Relaxed structures from a DFT study of a Si dangling bond (backed by three Si) near the interface of HfSiO4 on Si(001)

They can include metastable forms and reference structures, such as a clean host or a free molecule. Learned potentials proposed many of the starting structures, and made any amorphous part.

A reaction's end (H5Hf19O88SSi123, net moment 1 μB), relaxed in HSE06:
236
Lattice="10.8885 0 0 0 10.8885 0 -1.2979 0.0441 32.6726" pbc="T T T"
O 1.2 3.96 0.096
O 3.6 6.837 0.095
O 9.252 1.45 0.164
Si 4.827 5.791 0.449
Si 0.247 5.244 0.475
Si 5.625 10.268 0.461
Si 8.107 2.518 0.64
Si 7.43 8.681 0.645
Si 10.351 0.366 0.709
Si 2.553 7.942 0.735
Si 2.279 2.91 0.766
Si 9.326 4.205 1.738
Si 6.482 1.261 1.772
Si 6.452 6.897 1.801
Si 3.845 4.176 1.916
Si 3.842 9.551 1.862
Si 9.186 9.597 1.901
Si 1.042 1.436 2.057
Si 1.103 6.75 2.071
Si 7.892 5.517 3.091
Si 2.472 0.023 3.235
Si 5.196 2.712 3.153
Si 10.561 8.201 3.228
Si 7.854 0.056 3.287
Si 10.58 2.874 3.293
Si 5.127 8.177 3.282
Si 2.508 5.457 3.392
Si 6.567 4.116 4.494
Si 3.811 1.414 4.575
Si 9.225 1.457 4.602
Si 9.194 6.846 4.565
Si 1.084 9.554 4.57
Si 6.5 9.561 4.62
Si 1.081 4.131 4.684
Si 3.824 6.859 4.697
Si 10.617 0.066 5.909
Si 7.881 2.803 5.95
Si 5.224 5.462 5.931
Si 5.149 0.056 5.955
Si 2.448 2.741 5.975
Si 10.579 5.521 5.955
Si 2.427 8.229 5.983
Si 7.867 8.201 5.957
Si 1.077 1.389 7.325
Si 6.52 1.428 7.292
Si 3.828 4.131 7.282
Si 9.242 4.149 7.325
Si 6.534 6.834 7.333
Si 1.056 6.87 7.312
Si 3.791 9.594 7.334
Si 9.254 9.588 7.267
Si 7.888 0.053 8.624
Si 2.452 5.501 8.62
Si 2.434 0.052 8.701
Si -0.281 2.774 8.668
Si 5.176 2.79 8.65
Si 7.896 5.496 8.702
Si -0.291 8.241 8.65
Si 5.159 8.213 8.672
Si 3.824 1.444 10.004
Si 9.219 1.408 10.007
Si 1.114 4.147 9.994
Si 6.516 4.133 10.044
Si 3.778 6.853 10.02
Si 9.255 6.89 10.025
Si 1.065 9.563 10.038
Si 6.547 9.586 10.01
Si 5.189 0.086 11.341
Si -0.24 5.527 11.33
Si -0.314 0.044 11.354
Si 7.86 2.748 11.392
Si 2.493 2.814 11.362
Si 5.147 5.51 11.382
Si 2.429 8.207 11.399
Si 7.887 8.226 11.398
Si 1.103 1.415 12.613
Si 9.271 4.16 12.626
Si 6.493 6.871 12.743
Si 3.829 9.618 12.669
Si 6.489 1.404 12.802
Si 3.836 4.156 12.793
Si 1.077 6.842 12.781
Si 9.236 9.595 12.771
Si -0.226 2.797 13.907
Si 2.445 0.079 13.979
Si 7.87 5.444 14.002
Si -0.302 8.211 14.121
Si 5.159 8.303 14.088
Si 7.848 0.031 14.156
Si 5.15 2.78 14.206
Si 2.466 5.502 14.156
Si 9.308 1.487 15.264
Si 1.072 4.066 15.396
Si 9.114 6.868 15.383
Si 1.155 9.599 15.376
Si 3.665 1.416 15.488
Si 6.625 4.099 15.514
Si 3.818 6.944 15.47
Si 6.505 9.573 15.608
Si 5.732 6.055 16.376
Si -0.487 5.336 16.536
Si -0.139 0.226 16.562
Si 8.362 2.994 16.783
Si 7.388 7.706 16.805
Si 2.726 8.555 16.812
Si 4.884 10.818 16.807
Si 2.01 2.463 16.876
O 9.386 4.222 17.184
O 0.886 1.296 17.338
O 3.854 9.65 17.498
H 9.972 10.371 17.582
O 0.311 6.198 17.651
O 5.34 0.827 18.111
O 8.223 2.112 18.122
O 2.094 8.196 18.28
O 2.378 2.949 18.374
O 7.693 7.815 18.403
S 6.883 5.22 18.953
H 5.708 5.844 19.095
Hf 0.574 7.156 19.3
O 3.143 0.603 19.621
Si 4.767 0.977 19.609
O -0.316 0.392 19.835
O 9.914 8.507 19.785
H 6.632 4.283 19.868
Hf 3.2 9.378 19.915
Hf 8.857 1.664 19.959
Hf 1.51 2.036 19.966
O 9.816 5.835 20.001
O -0.099 3.216 20.134
O 4.12 7.666 20.109
O 7.504 0.356 20.291
O 5.044 2.425 20.257
O 4.217 4.998 20.308
Hf 8.192 7.213 20.281
O 1.269 9.18 20.338
O 1.882 6.243 20.381
O 8.386 3.56 20.545
Si -0.236 9.787 20.52
O 5.194 10.51 20.461
Si 9.768 4.351 20.744
Si 3.441 6.345 20.799
O 2.647 3.101 21.131
Si 4.172 3.567 21.067
O 7.557 8.925 21.222
Si 6.619 10.317 21.422
O 7.013 6.217 21.739
O 1.371 0.893 21.885
O 9.329 1.598 22.11
O 3.169 9.737 22.063
O -0.632 9.855 22.075
O -0.856 4.708 22.305
O 9.264 7.301 22.302
O 3.589 6.566 22.365
O 4.874 3.849 22.529
O 6.918 0.516 22.64
O 5.732 9.212 22.601
Si 2.651 0.266 22.723
O 3.806 1.333 22.944
Si 8.01 1.623 23.12
Si 9.669 6.013 23.209
Hf 7.342 7.964 23.156
Hf -0.195 0.35 23.321
O 7.319 3.06 23.366
Hf 6.558 5.013 23.378
Hf 4.144 8.176 23.373
O 5.738 6.951 23.937
O 8.277 5.833 24.06
O 2.095 7.988 24.065
O 1.834 10.873 24.106
Hf 4.549 2.655 24.23
O 0.041 6.213 24.172
O 8.894 0.956 24.352
O 7.885 9.078 24.64
Si 1.334 6.813 24.902
O 5.647 1.272 25.039
O -0.241 10.006 24.974
O 5.612 4.351 25.191
O 2.419 5.649 25.232
O 3.973 9.216 25.196
O 2.992 3.103 25.354
Hf 1.732 9.423 25.746
Hf 8.842 10.278 25.799
Si 2.513 4.379 26.228
O 0.95 7.669 26.218
Si 5.902 1.075 26.598
Si 4.513 9.266 26.725
O 7.435 0.645 26.92
O 9.813 1.162 26.965
O 1.06 4.265 26.955
O 5.632 8.16 27.095
O 5.048 10.723 27.125
Hf 5.7 4.406 27.241
O 1.196 10.642 27.22
O 5.638 2.477 27.316
O 8.962 9.15 27.422
O 3.58 4.6 27.46
O 3.141 9.1 27.545
O 7.616 4.717 27.749
Si 0.193 0.773 27.829
O 1.109 2.011 28.419
Si 5.78 7.644 28.649
Hf 8.396 1.088 28.678
O 5.169 6.138 28.665
Hf 0.584 4.091 28.797
O 9.556 3.206 28.889
Si 8.458 8.883 28.921
Si 8.637 4.594 28.995
O 7.361 7.681 29.026
O 3.51 0.842 29.087
O -0.932 5.602 29.078
O -0.602 0.295 29.192
O 7.835 10.263 29.476
Si 2.285 1.691 29.598
O 5.249 3.807 29.554
O 4.882 8.555 29.611
Hf 3.666 5.036 29.721
O 1.607 5.711 29.658
Hf 3.336 9.779 29.695
O 7.171 2.074 29.788
O -1.101 8.503 29.838
O 2.391 3.304 29.904
O 1.599 8.786 29.944
O 7.718 4.546 30.337
Si 6.547 3.394 30.435
Hf 0.165 7.017 30.413
O 1.553 0.674 30.633
Hf 0.173 10.102 30.758
O 3.963 5.389 31.607
O 3.845 10.274 31.585
O -0.955 6.109 31.742
O 6.116 3.192 31.969
H 6.562 8.326 31.951
O 0.402 8.428 32.07
O -1.049 10.793 32.074
H 1.68 2.255 32.342

A reaction's end (H5Hf19O88SSi123, net moment 1 μB), relaxed in HSE06:
236
Lattice="10.8885 0 0 0 10.8885 0 -1.2979 0.0441 32.6726" pbc="T T T"
O 1.234 3.955 0.094
O 3.631 6.84 0.101
O 9.28 1.45 0.162
Si 4.853 5.787 0.444
Si 0.273 5.232 0.479
Si 5.647 10.26 0.452
Si 8.132 2.514 0.641
Si 7.459 8.677 0.638
Si 10.374 0.364 0.716
Si 2.572 7.938 0.729
Si 2.312 2.903 0.763
Si 9.358 4.193 1.744
Si 6.514 1.249 1.771
Si 6.487 6.889 1.794
Si 3.88 4.169 1.913
Si 3.87 9.541 1.86
Si 9.214 9.59 1.902
Si 1.076 1.43 2.057
Si 1.136 6.74 2.071
Si 5.235 2.706 3.15
Si 7.929 5.513 3.09
Si 2.51 0.018 3.235
Si 10.598 8.195 3.226
Si 7.888 0.048 3.289
Si 10.618 2.866 3.297
Si 5.163 8.168 3.279
Si 2.547 5.449 3.392
Si 6.611 4.105 4.493
Si 3.855 1.407 4.573
Si 9.267 1.444 4.604
Si 9.237 6.838 4.564
Si 1.126 9.544 4.569
Si 6.539 9.55 4.62
Si 1.125 4.121 4.686
Si 3.869 6.846 4.7
Si -0.225 0.054 5.912
Si 5.273 5.447 5.935
Si 5.194 0.048 5.955
Si 2.498 2.733 5.974
Si 7.927 2.795 5.95
Si 10.627 5.515 5.955
Si 2.473 8.221 5.983
Si 7.914 8.193 5.956
Si 1.135 1.375 7.322
Si 6.571 1.416 7.293
Si 3.88 4.115 7.29
Si 9.296 4.138 7.324
Si 6.591 6.819 7.332
Si 1.107 6.859 7.315
Si 3.842 9.583 7.334
Si 9.305 9.572 7.271
Si 7.944 0.042 8.624
Si 2.511 5.496 8.623
Si 2.488 0.038 8.707
Si -0.215 2.768 8.659
Si 5.228 2.769 8.66
Si 7.957 5.487 8.706
Si -0.236 8.229 8.66
Si 5.217 8.201 8.665
Si 3.882 1.416 10.021
Si 9.294 1.396 9.991
Si 1.181 4.135 9.993
Si 6.571 4.126 10.039
Si 3.841 6.851 10.022
Si 9.322 6.871 10.041
Si 1.124 9.547 10.049
Si 6.606 9.565 10.006
Si -0.152 5.517 11.347
Si -0.249 0.035 11.357
Si 5.245 0.041 11.353
Si 7.937 2.741 11.359
Si 2.557 2.807 11.367
Si 5.208 5.507 11.382
Si 2.498 8.199 11.417
Si 7.95 8.217 11.403
Si 1.171 1.405 12.618
Si 9.338 4.143 12.611
Si 6.582 1.38 12.745
Si 6.553 6.868 12.749
Si 3.892 9.59 12.727
Si 3.904 4.151 12.793
Si 1.182 6.818 12.815
Si 9.306 9.58 12.772
Si -0.179 2.773 13.905
Si 2.522 0.115 14.019
Si 7.967 5.451 13.973
Si 7.903 0.019 14.139
Si 5.272 2.765 14.127
Si -0.204 8.214 14.116
Si 2.576 5.482 14.225
Si 5.208 8.253 14.151
Si 9.358 1.46 15.262
Si 1.112 4.045 15.386
Si 9.205 6.874 15.362
Si 1.231 9.611 15.39
Si 6.72 4.097 15.455
Si 3.779 1.542 15.561
Si 3.934 6.875 15.633
Si 6.543 9.598 15.607
H 3.987 2.853 16.466
Si -0.437 5.324 16.548
Si -0.136 0.174 16.587
Si 5.901 5.956 16.603
Si 8.409 2.987 16.758
Si 7.479 7.74 16.76
Si 2.773 8.553 16.846
Si 4.919 10.844 16.844
Si 1.924 2.434 16.924
O 9.438 4.203 17.178
O 0.814 1.271 17.424
O 3.885 9.667 17.501
H 9.958 10.28 17.566
O 0.351 6.191 17.663
O 8.202 2.097 18.079
O 5.34 0.836 18.164
O 2.077 8.243 18.297
O 2.29 2.954 18.404
O 7.741 7.848 18.365
S 6.357 5.472 18.644
H 5.935 4.21 18.782
Hf 0.526 7.203 19.299
O 3.082 0.629 19.62
Si 4.706 1.001 19.635
O 9.858 8.541 19.799
O -0.405 0.432 19.857
O 9.72 5.876 19.941
Hf 8.759 1.724 19.958
Hf 1.407 2.044 19.99
Hf 3.142 9.414 19.958
O -0.21 3.235 20.112
O 4.052 7.711 20.181
O 7.414 0.402 20.3
O 4.966 2.459 20.259
O 4.107 5.011 20.329
Hf 8.123 7.256 20.255
O 1.201 9.232 20.339
O 1.806 6.306 20.411
O 8.252 3.629 20.469
Si -0.308 9.826 20.534
O 5.116 10.536 20.498
Si 9.647 4.391 20.682
Si 3.376 6.367 20.824
O 2.562 3.101 21.15
Si 4.084 3.586 21.079
O 7.5 8.954 21.206
Si 6.556 10.342 21.432
O 6.967 6.222 21.668
O 1.31 0.907 21.905
O 9.261 1.641 22.113
O 3.103 9.759 22.091
O -0.702 9.886 22.091
O 9.937 4.738 22.244
O 9.21 7.334 22.269
O 3.518 6.557 22.398
O 4.804 3.865 22.534
O 5.684 9.223 22.602
Si 2.595 0.292 22.75
O 6.868 0.521 22.661
O 3.758 1.35 22.957
Si 7.951 1.641 23.127
Hf 7.301 7.979 23.145
Si 9.611 6.035 23.164
Hf -0.253 0.379 23.334
Hf 6.499 5.031 23.318
O 7.244 3.071 23.363
Hf 4.091 8.184 23.362
O 5.698 6.952 23.899
O 8.215 5.869 24.014
O -0.01 6.217 24.126
O 2.037 8.004 24.059
O 1.779 10.901 24.131
Hf 4.532 2.669 24.234
O 8.839 0.978 24.361
O 7.836 9.086 24.634
Si 1.274 6.818 24.879
O 5.623 1.274 25.038
O -0.295 10.02 24.976
O 5.586 4.372 25.177
O 2.36 5.657 25.221
O 3.929 9.205 25.191
O 2.972 3.118 25.353
Hf 1.682 9.419 25.744
Hf 8.792 10.286 25.798
Si 2.483 4.393 26.222
O 0.882 7.668 26.199
Si 5.864 1.08 26.599
Si 4.476 9.262 26.717
O 7.395 0.651 26.934
O 9.78 1.16 26.97
O 1.036 4.265 26.958
O 5.603 8.16 27.086
O 5.011 10.72 27.112
Hf 5.679 4.416 27.217
O 1.156 10.627 27.232
O 5.593 2.487 27.307
O 3.557 4.622 27.449
O 8.932 9.162 27.422
O 3.108 9.093 27.543
O 7.597 4.713 27.737
Si 0.161 0.77 27.833
O 1.087 2.006 28.412
Si 5.76 7.644 28.639
Hf 8.369 1.085 28.686
O 5.157 6.134 28.657
Hf 0.563 4.085 28.798
O 9.534 3.205 28.888
Si 8.437 8.885 28.923
Si 8.616 4.594 28.985
O 7.341 7.681 29.017
O 3.5 0.841 29.073
O -0.952 5.601 29.073
O -0.628 0.3 29.202
O 7.814 10.26 29.489
Si 2.272 1.687 29.583
O 5.225 3.802 29.565
O 4.862 8.552 29.603
Hf 3.653 5.034 29.712
O 1.588 5.705 29.661
Hf 3.321 9.781 29.69
O 7.148 2.075 29.792
O -1.119 8.501 29.836
O 2.374 3.298 29.893
O 1.588 8.777 29.937
O 7.697 4.553 30.327
Si 6.53 3.399 30.439
Hf 0.15 7.01 30.406
O 1.551 0.658 30.616
Hf 0.166 10.092 30.748
O 3.969 5.387 31.597
O 3.852 10.273 31.581
O -0.953 6.096 31.745
H 6.597 8.323 31.945
O 6.127 3.196 31.981
O 0.411 8.414 32.068
O -1.031 10.782 32.084
H 1.711 2.246 32.338

A reaction's end (H5Hf19O88SSi123, net moment 1 μB), relaxed in r2SCAN:
236
Lattice="10.8885 0 0 0 10.8885 0 -1.2979 0.0441 32.6726" pbc="T T T"
O 9.247 1.455 0.138
O 1.211 3.961 0.056
O 3.598 6.839 0.064
Si 0.253 5.245 0.449
Si 4.83 5.795 0.431
Si 5.631 10.27 0.438
Si 8.104 2.524 0.628
Si 7.438 8.677 0.611
Si 10.35 0.373 0.684
Si 2.287 2.909 0.738
Si 2.555 7.946 0.719
Si 9.33 4.208 1.72
Si 6.482 1.263 1.758
Si 6.457 6.901 1.781
Si 3.846 9.556 1.842
Si 3.848 4.176 1.896
Si 9.192 9.594 1.873
Si 1.046 1.439 2.033
Si 1.107 6.748 2.052
Si 5.196 2.713 3.14
Si 7.894 5.518 3.075
Si 2.472 0.025 3.217
Si 10.564 8.2 3.209
Si 7.859 0.052 3.268
Si 10.585 2.874 3.276
Si 5.13 8.179 3.267
Si 2.51 5.454 3.376
Si 6.569 4.117 4.482
Si 3.811 1.414 4.563
Si 9.229 1.454 4.586
Si 9.196 6.847 4.551
Si 1.085 9.554 4.554
Si 6.503 9.562 4.607
Si 1.083 4.13 4.672
Si 3.827 6.858 4.681
Si 5.151 0.055 5.945
Si 10.618 0.063 5.899
Si 7.883 2.8 5.937
Si 5.224 5.461 5.923
Si 10.581 5.52 5.945
Si 7.869 8.2 5.948
Si 2.449 2.74 5.967
Si 2.429 8.227 5.97
Si 1.078 1.387 7.318
Si 6.522 1.426 7.284
Si 3.828 4.129 7.278
Si 9.243 4.146 7.316
Si 6.535 6.833 7.327
Si 1.057 6.868 7.304
Si 3.793 9.591 7.325
Si 9.255 9.585 7.262
Si 7.888 0.05 8.621
Si 5.177 2.786 8.647
Si 2.451 5.499 8.618
Si -0.29 8.238 8.647
Si 2.435 0.048 8.696
Si -0.281 2.772 8.664
Si 7.896 5.492 8.697
Si 5.159 8.21 8.669
Si 3.826 1.438 10.004
Si 9.219 1.405 10.006
Si 1.112 4.144 9.996
Si 6.516 4.131 10.044
Si 3.779 6.849 10.02
Si 9.255 6.885 10.023
Si 1.066 9.56 10.036
Si 6.546 9.583 10.011
Si 5.187 0.081 11.35
Si -0.244 5.523 11.338
Si -0.313 0.04 11.355
Si 7.858 2.744 11.394
Si 2.494 2.81 11.362
Si 5.146 5.506 11.386
Si 2.428 8.203 11.402
Si 7.887 8.22 11.4
Si 1.106 1.41 12.615
Si 9.264 4.153 12.636
Si 6.493 6.866 12.749
Si 3.827 9.611 12.68
Si 6.487 1.403 12.811
Si 3.833 4.151 12.8
Si 1.075 6.839 12.788
Si 9.237 9.589 12.773
Si -0.221 2.793 13.912
Si 2.441 0.074 13.992
Si 7.867 5.438 14.017
Si -0.303 8.21 14.132
Si 5.159 8.298 14.102
Si 7.848 0.023 14.16
Si 5.145 2.776 14.22
Si 2.461 5.497 14.166
Si 9.324 1.468 15.262
Si 1.071 4.058 15.411
Si 9.116 6.864 15.395
Si 1.151 9.596 15.394
Si 3.662 1.408 15.5
Si 6.615 4.096 15.54
Si 3.808 6.937 15.488
Si 6.51 9.572 15.623
Si 5.707 6.049 16.427
Si -0.139 0.217 16.593
Si -0.484 5.334 16.551
Si 8.372 2.962 16.774
Si 7.388 7.698 16.82
Si 2.718 8.552 16.831
Si 4.886 10.813 16.818
Si 2.013 2.46 16.895
O 9.37 4.22 17.199
O 0.881 1.298 17.371
O 3.855 9.643 17.506
H 9.958 10.363 17.604
O 0.313 6.193 17.669
O 5.347 0.824 18.117
O 8.242 2.083 18.116
H 7.724 4.904 18.306
O 2.07 8.208 18.295
O 2.394 2.96 18.386
H 5.96 5.751 18.401
O 7.698 7.778 18.417
S 6.784 5.029 19.259
Hf 0.557 7.158 19.327
O 3.135 0.6 19.617
Si 4.765 0.972 19.615
O 9.888 8.502 19.805
O -0.328 0.389 19.851
Hf 3.179 9.381 19.936
Hf 8.853 1.661 19.97
Hf 1.52 2.046 19.983
O 9.799 5.834 20.008
O -0.085 3.229 20.141
O 4.125 7.685 20.108
O 7.502 0.347 20.29
O 5.051 2.407 20.273
O 4.238 5.007 20.288
Hf 8.155 7.194 20.302
O 1.89 6.243 20.38
O 1.247 9.168 20.368
O 8.389 3.564 20.548
Si -0.261 9.782 20.538
O 5.186 10.501 20.467
Si 9.773 4.351 20.758
Si 3.46 6.347 20.786
O 2.666 3.114 21.131
Si 4.201 3.579 21.054
O 7.545 8.921 21.232
Si 6.609 10.315 21.428
O 6.976 6.241 21.789
O 1.369 0.901 21.894
O 9.327 1.609 22.116
O 3.158 9.735 22.07
O -0.654 9.858 22.099
O -0.856 4.708 22.321
O 9.25 7.297 22.318
O 3.602 6.557 22.359
O 4.878 3.86 22.531
O 6.91 0.521 22.643
O 5.718 9.217 22.615
Si 2.651 0.268 22.733
O 3.819 1.326 22.936
Si 8.003 1.63 23.127
Si 9.66 6.01 23.23
Hf 7.325 7.971 23.176
Hf -0.198 0.358 23.333
O 7.308 3.065 23.382
Hf 6.543 5.019 23.403
Hf 4.136 8.168 23.378
O 5.723 6.965 23.982
O 8.272 5.82 24.087
O 2.083 7.993 24.057
O 1.838 10.883 24.122
Hf 4.556 2.652 24.22
O 0.033 6.214 24.195
O 8.887 0.96 24.36
O 7.868 9.092 24.657
Si 1.338 6.815 24.906
O 5.656 1.269 25.036
O -0.238 10.001 24.984
O 5.598 4.355 25.204
O 2.433 5.651 25.22
O 3.972 9.226 25.192
O 2.993 3.095 25.346
Hf 1.74 9.424 25.753
Hf 8.846 10.286 25.805
Si 2.515 4.377 26.217
O 0.968 7.666 26.235
Si 5.905 1.078 26.6
Si 4.527 9.263 26.717
O 7.442 0.656 26.923
O 1.053 4.275 26.938
O -1.063 1.173 26.953
O 5.654 8.161 27.086
O 5.056 10.72 27.129
Hf 5.699 4.407 27.245
O 1.207 10.631 27.241
O 5.633 2.477 27.323
O 8.969 9.148 27.419
O 3.573 4.598 27.459
O 3.155 9.087 27.545
O 7.618 4.721 27.745
Si 0.201 0.781 27.824
O 1.122 2.021 28.404
Si 5.793 7.647 28.644
Hf 8.401 1.097 28.679
O 5.174 6.143 28.659
Hf 0.592 4.1 28.786
O 9.563 3.214 28.89
Si 8.463 8.887 28.921
Si 8.643 4.607 28.992
O 7.375 7.673 29.029
O 3.528 0.852 29.066
O -0.926 5.619 29.062
O -0.598 0.307 29.189
O 5.247 3.808 29.544
O 7.832 10.268 29.472
Si 2.301 1.701 29.585
O 1.618 5.723 29.642
O 4.898 8.566 29.607
Hf 3.668 5.047 29.706
Hf 3.343 9.783 29.667
O 7.174 2.078 29.793
O -1.092 8.515 29.834
O 2.4 3.313 29.904
O 1.61 8.779 29.932
O 7.72 4.559 30.336
Si 6.546 3.405 30.431
Hf 0.178 7.028 30.396
O 1.568 0.678 30.618
Hf 0.189 10.109 30.744
O 3.979 5.396 31.591
O 3.849 10.281 31.562
O -0.955 6.118 31.719
H 6.567 8.319 31.915
O 6.103 3.206 31.964
O -1.049 10.809 32.043
O 0.397 8.44 32.063
H 1.698 2.248 32.324

A reaction's end (H5Hf19O88SSi123, net moment 1 μB), relaxed in r2SCAN:
236
Lattice="10.8885 0 0 0 10.8885 0 -1.2979 0.0441 32.6726" pbc="T T T"
O 9.244 1.451 0.14
O 1.202 3.957 0.061
O 3.593 6.835 0.066
Si 0.249 5.245 0.448
Si 4.826 5.792 0.427
Si 5.626 10.268 0.439
Si 8.101 2.523 0.626
Si 7.433 8.675 0.614
Si 10.349 0.369 0.683
Si 2.28 2.906 0.74
Si 2.551 7.945 0.72
Si 9.324 4.207 1.722
Si 6.477 1.263 1.757
Si 6.45 6.898 1.782
Si 3.84 9.554 1.844
Si 3.843 4.174 1.895
Si 9.188 9.593 1.874
Si 1.04 1.436 2.036
Si 1.101 6.748 2.053
Si 5.188 2.711 3.142
Si 7.886 5.515 3.078
Si 2.465 0.022 3.22
Si 10.556 8.197 3.212
Si 7.853 0.051 3.268
Si 10.577 2.872 3.277
Si 5.123 8.176 3.269
Si 2.503 5.452 3.375
Si 6.558 4.115 4.487
Si 3.802 1.413 4.567
Si 9.22 1.452 4.588
Si 9.186 6.845 4.555
Si 1.076 9.552 4.559
Si 6.496 9.56 4.608
Si 1.075 4.128 4.673
Si 3.818 6.856 4.683
Si 5.142 0.052 5.947
Si 10.607 0.061 5.904
Si 7.874 2.797 5.94
Si 5.211 5.459 5.93
Si 10.571 5.517 5.947
Si 2.438 2.738 5.971
Si 2.42 8.225 5.973
Si 7.858 8.199 5.953
Si 1.065 1.387 7.324
Si 6.512 1.424 7.287
Si 3.813 4.127 7.286
Si 9.233 4.143 7.319
Si 6.521 6.833 7.333
Si 1.047 6.865 7.307
Si 3.783 9.59 7.328
Si 9.243 9.585 7.268
Si 7.876 0.05 8.63
Si 5.166 2.782 8.65
Si 2.431 5.495 8.63
Si -0.299 8.234 8.649
Si 2.425 0.047 8.699
Si -0.295 2.769 8.674
Si 7.884 5.489 8.698
Si 5.144 8.211 8.679
Si 3.814 1.437 10.008
Si 9.204 1.405 10.02
Si 1.09 4.143 10.013
Si 6.504 4.128 10.046
Si 3.76 6.847 10.028
Si 9.245 6.88 10.022
Si 1.053 9.56 10.039
Si 6.532 9.586 10.021
Si -0.325 0.036 11.363
Si 5.173 0.084 11.364
Si 7.839 2.747 11.409
Si 2.484 2.808 11.369
Si -0.276 5.517 11.36
Si 5.133 5.502 11.386
Si 2.404 8.198 11.412
Si 7.882 8.217 11.396
Si 1.096 1.407 12.618
Si 9.226 4.157 12.673
Si 6.493 6.86 12.738
Si 3.81 9.602 12.684
Si 6.468 1.413 12.831
Si 3.824 4.152 12.804
Si 1.047 6.84 12.804
Si 9.226 9.579 12.777
Si -0.229 2.795 13.917
Si 2.427 0.066 14
Si 7.823 5.444 14.063
Si 5.177 8.299 14.084
Si 7.838 0.018 14.156
Si 2.466 5.509 14.167
Si -0.339 8.198 14.165
Si 5.127 2.792 14.252
Si 9.323 1.447 15.251
Si 1.067 4.076 15.399
Si 3.831 6.966 15.439
Si 1.144 9.581 15.4
Si 3.638 1.414 15.505
Si 9.053 6.872 15.45
Si 6.58 4.11 15.61
Si 6.487 9.58 15.618
Si -0.492 5.336 16.548
Si -0.144 0.209 16.601
Si 8.373 2.936 16.767
Si 2.736 8.538 16.826
Si 4.871 10.824 16.814
Si 1.991 2.473 16.893
Si 7.327 7.754 16.899
Si 5.842 5.848 17.059
O 9.414 4.167 17.177
O 0.866 1.307 17.361
O 3.853 9.648 17.506
H 9.954 10.359 17.614
H 4.507 5.797 17.718
O 0.307 6.187 17.669
O 5.354 0.828 18.108
O 8.254 2.058 18.108
H 8.017 4.913 18.342
O 2.091 8.179 18.283
O 2.377 2.975 18.379
O 7.71 7.99 18.458
S 6.833 5.154 18.932
Hf 0.577 7.153 19.326
O 3.149 0.621 19.614
Si 4.78 0.985 19.61
O 9.921 8.505 19.811
O -0.316 0.402 19.852
Hf 3.204 9.397 19.932
Hf 8.856 1.679 19.973
Hf 1.525 2.067 19.993
O 9.795 5.843 19.999
O -0.09 3.24 20.145
O 4.148 7.702 20.101
O 7.506 0.364 20.297
O 5.079 2.424 20.253
O 4.287 5.023 20.273
Hf 8.164 7.231 20.279
O 1.273 9.187 20.345
O 1.922 6.24 20.363
O 8.373 3.57 20.549
Si -0.236 9.795 20.533
O 5.197 10.514 20.465
Si 9.754 4.361 20.754
Si 3.493 6.354 20.768
Si 4.231 3.595 21.034
O 2.693 3.136 21.116
O 7.572 8.942 21.244
Si 6.621 10.328 21.432
O 7 6.233 21.732
O 1.385 0.922 21.896
O 9.342 1.612 22.121
O 3.17 9.746 22.065
O -0.618 9.864 22.097
O -0.859 4.719 22.314
O 3.617 6.564 22.344
O 9.268 7.316 22.309
O 4.898 3.866 22.518
O 6.919 0.531 22.65
O 5.731 9.223 22.607
Si 2.666 0.279 22.73
O 3.837 1.336 22.929
Si 8.017 1.636 23.129
Si 9.67 6.027 23.217
Hf 7.348 7.973 23.167
Hf -0.183 0.368 23.332
O 7.327 3.074 23.382
Hf 6.558 5.026 23.36
Hf 4.15 8.173 23.365
O 5.74 6.959 23.95
O 2.095 7.997 24.048
O 8.273 5.851 24.065
O 1.855 10.89 24.119
Hf 4.576 2.663 24.211
O 0.041 6.22 24.187
O 8.899 0.966 24.363
O 7.876 9.099 24.646
Si 1.349 6.819 24.896
O 5.669 1.277 25.03
O -0.225 10.006 24.981
O 5.615 4.365 25.187
O 2.44 5.653 25.211
O 3.985 9.222 25.187
O 3.01 3.1 25.337
Hf 1.751 9.427 25.746
Hf 8.857 10.288 25.799
Si 2.527 4.38 26.209
O 0.981 7.669 26.226
Si 5.914 1.084 26.593
Si 4.538 9.268 26.712
O 7.45 0.657 26.919
O 1.066 4.273 26.932
O -1.054 1.171 26.951
O 5.667 8.168 27.085
O 5.061 10.729 27.12
Hf 5.711 4.415 27.225
O 1.216 10.628 27.241
O 5.645 2.485 27.315
O 8.976 9.149 27.414
O 3.585 4.603 27.45
O 3.167 9.09 27.541
O 7.627 4.726 27.739
Si 0.21 0.778 27.822
O 1.129 2.02 28.401
Si 5.802 7.65 28.641
Hf 8.408 1.097 28.674
O 5.183 6.145 28.652
Hf 0.6 4.1 28.779
O 9.57 3.215 28.884
Si 8.47 8.888 28.916
Si 8.649 4.608 28.987
O 7.383 7.674 29.028
O 3.535 0.85 29.068
O -0.92 5.619 29.06
O -0.592 0.306 29.187
O 5.253 3.809 29.542
O 7.84 10.269 29.468
Si 2.307 1.701 29.583
O 1.623 5.724 29.637
O 4.906 8.565 29.606
Hf 3.678 5.048 29.698
Hf 3.349 9.78 29.664
O 7.181 2.077 29.789
O -1.085 8.515 29.83
O 2.406 3.314 29.898
O 1.615 8.779 29.931
O 7.726 4.558 30.331
Si 6.552 3.405 30.426
Hf 0.183 7.027 30.393
O 1.571 0.681 30.618
Hf 0.193 10.11 30.743
O 3.978 5.398 31.587
O 3.847 10.277 31.563
O -0.952 6.117 31.718
H 6.561 8.316 31.918
O 6.108 3.205 31.96
O -1.048 10.807 32.043
O 0.398 8.44 32.062
H 1.689 2.246 32.325
